TiO2-Nb2O5-Ta2O5 glass (molar ratio 67.5:23.2:9.3); r2SCAN+rVV10 (remark: a learned potential made the glass); mean Z*_Nb: 6.36 e; mean Z*_O: -2.61 e; mean Z*_Ta: 6.89 e; mean Z*_Ti: 5.24 e
amorphous Si88Ca12 oxynitride with 51% N; r2SCAN+rVV10 (remark: a learned potential made the glass); mean Z*_Ca: 2.41 e; mean Z*_N: -2.21 e; mean Z*_O: -1.88 e; mean Z*_Si: 3.16 e
amorphous Ti92Hf8 oxide; r2SCAN with HSE06's shift (remark: a learned potential made the glass); calculated Tauc band gap: 3.977 eV; index of refraction (n) for 633 nm light: 2.399
amorphous SrTiO3, C on O's site, mean over sites; DFT-HSE06 (remark: this method failed its lab check; a learned potential made the glass); effective correlation energy U_eff at q = +1: 0.32 eV; effective correlation energy U_eff at q = 0: 0.36 eV; effective correlation energy U_eff at q = -1: -0.35 eV